Calculated properties

Crystal; Space group; Method; Result
TiWZn; P4/nmm, tetragonal; r²SCAN; bulk modulus B 151 GPa
CaHf₁₅O₃₁; P1, triclinic; derived from first-order quasi-harmonic phonons in HSE06 (with r²SCAN's k-mesh correction); HSE06 thermoelastic relaxation strength Δ at 300 K 6.58 parts per thousand